Calculations on Cu2 Ni1 O4 Si1 (space group P2/m) (+1.6% axial strain in the [001] direction) with MACE-MPA-0 (machine-learned potential) yield a lowest q = 0 optical phonon frequency ν_opt (minus sign if imaginary) of 97.99 1/cm.

Calculations on Hf1 S1 Se1 (space group P3m1) with r2SCAN+D3(BJ) yield an atomic volume of 24 Å³/atom.